Calculated properties

* thermal ALD of Mo on Mo(321) using Mo(C₆H₆)₂ and H₂O, doses: 10 Pa for 2 s then 100 Pa for 10 s, with 5 s purges: a mean-field microkinetic model on r2SCAN+rVV10//rev-vdW-DF2 (worse than guessing on published processes) (remark: this model missed its lab check; every site acts as a step edge in the model; the precursor already loosens a ligand as it lands; the model has no sink for the precursor's carbon, so any that stays limits growth; saturation is unsure, as dense layers rebuild the surface; no growth of Mo, with solid MoO2 favoured; that may be false, as this functional puts deposition too far uphill) net per-cycle Mo growth at 200 °C 0.020 atoms/nm²